DFT results

Calculations on a Ga atom (bonded to 4 O; 3.82 Å from the defect) at an O vacancy (charge +2; the missing O was bonded to 1 In, 1 Ga and 1 Zn; nearest metals Zn at 2.3 Å, Zn at 2.8 Å, Ga at 3.0 Å, Ga at 3.0 Å and In at 3.2 Å) in amorphous phase of InGaZnO₄ (3 K/ps quench) with HSE06 on r²SCAN geometries (remark: such values missed their lab check; a learned potential made the glass) yield a ⁷¹Ga quadrupolar coupling constant C_Q of -17.0 MHz.